First-principles data

HgAlSCl (P3m1, No. 156) was studied in HSE06, where its computed band gap equals 2.03 eV.

Within PET-OMat-S (machine-learned potential), In2AlGaSe4 (P1, No. 1) is found to have a shear modulus (Hill average) of 7.61 GPa, a Young's modulus (Hill average) of 18.47 GPa, a highest zone-centre vibration of the computed cell of 366.6 cm⁻¹, an energy of mixing from InAlSe2 and InGaSe2 in the P-1 structure of 0.918 meV/atom, a Poisson's ratio (Hill average) of 0.214 and a longitudinal speed of sound in a polycrystal of 2.146 km/s.

Neutral Sn on the Ta site (SnTa) in TaSn2 (I4/mcm, No. 140) (supercell size: 24 atoms, chemical potential limit: Sn-rich) was studied in r2SCAN+rVV10, where its formation energy equals 0.73 eV.

Si4CGe3 (100) (I-42m, No. 121) (7.9 Å thin film) was studied in HSE06, where its ionization energy equals 5.00 eV.

Neutral Li on the I site (LiI) in Li2NiO6I (R3, No. 146) (40-atom cell, μi = μi(pure element)) was studied in PBEsol, where its formation energy equals 2.37 eV.

Within WC, RuRhNi2Cu8 (I4/mmm, No. 139) is found to have a magnetic moment of 0.08 μB per atom.

Within PBEsol, YScIn2N4 (100) (I-4m2, No. 119) (4.7 Å thin film) is found to have an ionization energy of 4.06 eV.

Bi2SnO5 (Cmc21, No. 36) was studied in r2SCAN, where its volume equals 15.9 Å³ per atom.